At the GGA-PBE level, a neutral Sn interstitial in SnGe15 [P3m1] (48-atom cell, Sn-rich) (remark: doubtful: it includes the strain energy of another functional's geometry) shows a defect formation energy of 2.9 eV.
At the rSCAN level, the (11-20) trigonal ordered Cd0.5Hg0.5Te surface [P3m1] (thickness t = 11.5 Å) shows an ionization energy of 5.4 eV.
According to GGA-PBEsol, Ga substituting for Sn (site 1 of 2) in Sn3N4 [P31c] (1 in 12) (remark: doubtful) has a net spin moment of the cell of 1 μB.
Measurements on GeO2 (phase not stated) find a formation enthalpy of -538 kJ/mol (298 K). At the DFT-LDA level, alpha-PbO2-type GeO2 [Pbcn] (remark: doubtful: it includes the strain energy of another functional's geometry) shows an energy of formation of -1.9 eV/atom.